Calculated properties

rhombohedral Sc4Hf3O12 (scandium hafnium oxide) [R-3] | HSE06 | total magnetic moment per atom: 0.00 Bohr magnetons per atom
lakargiite (CaZrO3) | r²SCAN | total magnetic moment per atom: 0.00 Bohr magnetons per atom
cubic LiCdAl3As4 (lithium cadmium aluminum arsenide) [P-43m] | r2SCAN+rVV10 | total magnetic moment per atom: 0.00 Bohr magnetons per atom
orthorhombic TiTa2W5Hg intermetallic [Cmcm] | r²SCAN | total magnetic moment per atom: 0.00 Bohr magnetons per atom
rhombohedral TiVRe10N6 (titanium vanadium rhenium nitride) [R3m] | r²SCAN | total magnetic moment per atom: 0.00 Bohr magnetons per atom
hexagonal AlSe (aluminum selenide) [P63/mmc] | r2SCAN+rVV10 | total magnetic moment per atom: 0.00 Bohr magnetons per atom
orthorhombic VWO5 (vanadium tungsten oxide) [P212121] | r2SCAN+U (remark: the magnetic order is undecided) | total magnetic moment per atom: 0.14 Bohr magnetons per atom
orthorhombic Sc3RhS6 (scandium rhodium sulfide) [F222] | r2SCAN+rVV10 | total magnetic moment per atom: 0.00 Bohr magnetons per atom
rhombohedral Tl6WO12 (thallium tungsten oxide) [R-3] | r²SCAN | total magnetic moment per atom: 0.00 Bohr magnetons per atom
tetragonal Hf5As4 (hafnium arsenide) [I4/m] | r²SCAN | total magnetic moment per atom: 0.00 Bohr magnetons per atom
cubic Ti3Ni3Sb4 (titanium nickel antimonide) [I-43d] | r²SCAN | total magnetic moment per atom: 0.00 Bohr magnetons per atom
monoclinic ZnBe2F6 (zinc beryllium fluoride) [C2/c] | HSE06 | total magnetic moment per atom: 0.00 Bohr magnetons per atom
hexagonal Sn [P6222] | r2SCAN+rVV10 | total magnetic moment per atom: 0.00 Bohr magnetons per atom
orthorhombic MoGaSi (molybdenum gallium silicide) [Fdd2] | r²SCAN | total magnetic moment per atom: 0.00 Bohr magnetons per atom
K5CuO2Se [P4/mmm] | HSEsol | total magnetic moment per atom: 0.00 Bohr magnetons per atom
RbKTiO2(O2) [Cc] | HSE06 | total magnetic moment per atom: 0.00 Bohr magnetons per atom
triclinic Ta9C10 (tantalum carbide) [P-1] | r²SCAN | total magnetic moment per atom: 0.00 Bohr magnetons per atom
tetragonal SrIF [P4/nmm] | r2SCAN+rVV10 | total magnetic moment per atom: 0.00 Bohr magnetons per atom
tetragonal CdGaAlSnP4 [I-4] | HSE06 | total magnetic moment per atom: 0.00 Bohr magnetons per atom
CsOs2As2 [I4/mmm] | r²SCAN | total magnetic moment per atom: 0.00 Bohr magnetons per atom
K2Ba3Hf2O5ClF5 [P4/nmm] | r2SCAN+rVV10 | total magnetic moment per atom: 0.00 Bohr magnetons per atom
LaHfAsS2 [Pnma] | r2SCAN+rVV10 | total magnetic moment per atom: 0.00 Bohr magnetons per atom
WOs3 [P63/mmc] | r²SCAN | total magnetic moment per atom: 0.00 Bohr magnetons per atom
monoclinic Ga3Sb17 (gallium antimonide) [Cm] | r2SCAN+rVV10 | total magnetic moment per atom: 0.00 Bohr magnetons per atom
monoclinic Co2V2O7 (cobalt vanadium oxide) [P21/c] | r²SCAN | total magnetic moment per atom: 0.00 Bohr magnetons per atom
MnGeO3 [Pbca] | r2SCAN+U | total magnetic moment per atom: 0.00 Bohr magnetons per atom
TiTaC [I41md] | r²SCAN | total magnetic moment per atom: 0.00 Bohr magnetons per atom
cubic Mg6BeB14O26F4 [F23] | r²SCAN | total magnetic moment per atom: 0.00 Bohr magnetons per atom
monoclinic La2TbAu2As4 (lanthanum terbium gold arsenide) [Cm] | r²SCAN (remark: 4f moments left out) | total magnetic moment per atom: 0.00 Bohr magnetons per atom
monoclinic SrLaBiZnO6 [P21] | r²SCAN | total magnetic moment per atom: 0.00 Bohr magnetons per atom
orthorhombic Cu2SiTe3 [Cmc21] | HSE06 | total magnetic moment per atom: 0.00 Bohr magnetons per atom
Na3(OH)Te [R3m] | r2SCAN+rVV10 | total magnetic moment per atom: 0.00 Bohr magnetons per atom